First-principles data

CuNb2Sb3 (space group P-4m2) (+1.5% uniaxial strain along [001]) was studied in vdW-DF2, where its lowest optical-branch frequency at the BZ center (negative for an imaginary mode) equals 75.30 1/cm.

the Sc-Ru-Pt compound Sc2RuPt (space group P4/mmm, #123) (biaxially strained by +3% in the (100) plane, cell otherwise fixed) was studied in PET-OMAD-S (machine-learned potential), where its lowest optical-branch frequency at the BZ center (negative for an imaginary mode) equals 107.0 1/cm.

Within PBEsol, Cd3STe2 (space group Imm2, #44) (under biaxial strain of -2% in the (001) plane) is found to have a lowest optical-branch frequency at the BZ center (negative for an imaginary mode) of 28.69 1/cm.

Within PET-OMat-S+D3(BJ) (machine-learned potential), InAl5AsSb5 (space group P3m1, #156) (at a pressure of 1.5 GPa) is found to have a lowest optical-branch frequency at the BZ center (negative for an imaginary mode) of 28.59 1/cm.

Mg3SnSe4 (space group I-42m) was studied in r²SCAN, where its lowest optical-branch frequency at the BZ center (negative for an imaginary mode) equals 49.55 1/cm, its average high-frequency dielectric constant equals 5.596, its mean long-wavelength refractive index equals 2.366 and its double refraction (n_e − n_o) equals -0.085.

atokite (Pd3Sn) was studied in MACE-MPA-0 (machine-learned potential), where its lowest optical-branch frequency at the BZ center (negative for an imaginary mode) equals 103.1 1/cm.

the titanium sulfide Ti3S (space group R-3c, #167) was studied in PBEsol, where its lowest optical-branch frequency at the BZ center (negative for an imaginary mode) equals 46.25 1/cm.

Within PET-MAD-S 1.6 (machine-learned potential), RbNaBe2P2 (space group P4mm) is found to have a lowest optical-branch frequency at the BZ center (negative for an imaginary mode) of 88.59 1/cm.